DFT results

reaction SiH3CH3* → CH3* + SiH3* on Si-terminated TaSi2(10-12) precovered with 7.9 CH3 per nm², 1.53 nm² cell by rev-vdW-DF2 (remark: the layer has a lower arrangement that the search missed; the barrier may be too high, as the path starts above the reactants' lowest state; the surface itself rearranges; counts from the reactant's rearranged layer; the top may be too high, as its layer is in a higher form than the reactant's; further bonds break past the saddle) -> transition-state C–Si bond length for the bond being broken 2.22 Å, abs(ν_imag) at the TS, rigid slab 248 1/cm, Bader charge on the adsorbate in the transition state (net) -0.64 e, ZPE correction to Ea,fwd -0.04 eV
SiClCH3* dissociating to CH3* + SiCl* on Si/Ti-terminated C54 TiSi2(131) in the a < b < c axis convention by rev-vdW-DF2 -> transition-state C–Si bond length for the bond being broken 2.27 Å, abs(ν_imag) at the TS, rigid slab 252 1/cm, Bader charge on the adsorbate in the transition state (net) -0.75 e, ZPE correction to Ea,fwd -0.06 eV
the reaction SiCH3* → CH3* + Si* on Ni/Si-terminated NiSi(010) (axes b < a < c) by rev-vdW-DF2 -> transition-state C–Si bond length for the bond being broken 2.08 Å, abs(ν_imag) at the TS, rigid slab 94 1/cm, Bader charge on the adsorbate in the transition state (net) -0.02 e, ZPE correction to Ea,fwd -0.04 eV